First-principles data

ωB97X-D3(BJ) predicts that the transition state of the gas-phase abstraction Rh(EtCp)(chd) + Br → Rh(cyclo[CH2CHCHCHCHCH])(EtCp) + HBr (doublet path; chd: 1,3-cyclohexadiene) has an imaginary frequency ν‡ (absolute value) of 807 cm-1, a q_Hirshfeld (first reactant fragment) of 0.26 e and a net spin population (α − β) on the first reactant moiety of 0.73.